Ge(100)-(2×1) passivated with one Cl per dimer atom (two per dimer), etch step (*Ge)2GeCl2 → the surface without it + GeCl2(g) (GeCl2 leaving; once the site has reacted with 1 Cl2), A = 1.28 nm² per surface cell; r2SCAN+rVV10 (remark: includes the strain of a crowded layer); Ge-Ge distance at the transition state (a bond that the reaction breaks, shorter of two) 2.92 Å; Ge-Ge distance at the transition state (a bond that the reaction breaks, longer of two) 3.94 Å; lower bound for the TS imaginary mode (magnitude) 17 cm^-1